1. NbNi2 (Immm): PET-OMat-S (machine-learned potential) volume per atom 13.2 Å3/atom
2. ScAlN2 (P4/mmm), +1.2% biaxial strain in the (001) plane: PBEsol minimum optical phonon frequency ω_min at the Γ point (imaginary modes negative) 139.8 1/cm